Crystal  Symmetry  System  Method  Result
(100)-oriented monoclinic SrReO₃ surface  C2/m  t_film = 12.3 Å  HSE06  calculated direct band gap 1.790 eV
YAlN2  Pna21  (010) surface, 10.5 Å film  HSE06  calculated E_gap 3.01 eV